As3 Cd4 Cs2 K2 P1 in Cm
functional: hybrid DFT (HSE06)
remark: doubtful: it includes the strain energy of another functional's geometry
excess enthalpy over a mechanical mixture of P3̄m1 CsKCd₂P₂ and P3̄m1 CsKCd₂As₂: 2.212 meV atom⁻¹

As1 Cd4 Cs2 K2 P3 in Cm
functional: hybrid DFT (HSE06)
remark: doubtful: it includes the strain energy of another functional's geometry
excess enthalpy over a mechanical mixture of P3̄m1 CsKCd₂P₂ and P3̄m1 CsKCd₂As₂: 2.568 meV atom⁻¹